First-principles data

With r2SCAN+SOC, we obtain for Co3NiRh2Ti2 (#69) a theoretical band gap E_g of 0.00 eV.